Calculated properties

formula & case & theory & remark & Maxwell-averaged electron ionisation rate coefficient ⟨σv⟩ at Te = 2 eV [m³/s] & Maxwell-averaged electron ionisation rate coefficient ⟨σv⟩ at Te = 3 eV [m³/s] & Maxwell-averaged electron ionisation rate coefficient ⟨σv⟩ at Te = 5 eV [m³/s] & Maxwell-averaged electron ionisation rate coefficient ⟨σv⟩ at Te = 10 eV [m³/s] \\
\hline
gaseous Pd(hfac) & name: (hexafluoroacetylacetonato)palladium & binary-encounter-Bethe (BEB) theory on Hartree-Fock orbitals with an ωB97M-V threshold & not checked against measurements; its ionization threshold is unsure; Hartree-Fock's electronic state may differ from DFT's & 2.1e-16 & 1.9e-15 & 1.4e-14 & 9.4e-14 \\